DFT results

Within PET-MAD-S 1.6 (machine-learned potential), a sheet of SnGeTe2 (+1% biaxial strain in its plane) (remark: doubtful: it relaxed to a cell whose proportions differ from the given one's by over 8%) is found to have a lowest ω_opt(Γ) (< 0 if imaginary) of 49.65 cm⁻¹.
Within PBEsol, purple plague (Al2Au) (space group Fm-3m) (+1% uniaxial strain along [111]) is found to have a lowest ω_opt(Γ) (< 0 if imaginary) of 224.0 cm⁻¹.
TiZrS4 (space group P-3m1) was studied in LDA, where its lowest ω_opt(Γ) (< 0 if imaginary) equals 42.92 cm⁻¹.
Within PBEsol, Tc2ThSi2 (space group I4/mmm) (+1.6% biaxial strain in the (001) plane, other dimensions held) is found to have a lowest ω_opt(Γ) (< 0 if imaginary) of 80.99 cm⁻¹.
Within PET-OMat-S (machine-learned potential), TaN (space group P6_3/mmc) (-4.5% biaxial strain in the (0001) plane, other dimensions held) is found to have a lowest ω_opt(Γ) (< 0 if imaginary) of 139.4 cm⁻¹.
Zn2Th (space group P6/mmm) (+1.2% shear strain between [1-100] and [11-20]) was studied in PET-MAD-S 1.6 (machine-learned potential), where its lowest ω_opt(Γ) (< 0 if imaginary) equals 98.25 cm⁻¹.
Within GFN1-xTB (tight binding), hcp Ag (+3% biaxial strain in the (0001) plane, other dimensions held) is found to have a lowest ω_opt(Γ) (< 0 if imaginary) of 63.27 cm⁻¹.
MgSrS2 (space group R-3m) was studied in PBE, where its lowest ω_opt(Γ) (< 0 if imaginary) equals 128.7 cm⁻¹ and its direction-averaged optical dielectric constant equals 5.188.